formula, space group, functional, result
I4/mmm HfH2(112) on R-3 TiNb3O6(11-20), -, r2SCAN+rVV10, minimum distance across the interface d_min 2.00 Å; interface dipole (ID) -1.31 eV
Cu (111) coating on HfGeO4 (001) (scheelite structure), -, r2SCAN+rVV10, film–substrate separation 2.10 Å
La10Si8O3 (10-10)/Mo2N (101), -, r2SCAN+rVV10, minimum distance across the interface d_min 2.46 Å; V_CPD -0.591 eV
Bi2Ti2O7, Fd-3m, r2SCAN, average volume per atom 12 Å³ per atom